{"formula": "MnFeBeSi", "sg": "F-43m", "case": "nonmagnetic calculation", "xc": "r2SCAN", "formation energy [eV per atom]": -0.01}
{"formula": "Au₂In₃Sb", "sg": "I-42d", "xc": "r2SCAN", "formation energy [eV per atom]": 0.00}